First-principles data

With DFT (LDA), we obtain for a (001)-oriented surface of HfSnO4 (P21/c, #14) (10.7 Å film) an E_vac − E_CBM of 4.77 eV.
Calculations on the (10-10) surface of RbFeCl3 (P63/mmc) (12.2 Å film) with DFT-r2SCAN yield an E_vac − E_CBM of 3.76 eV.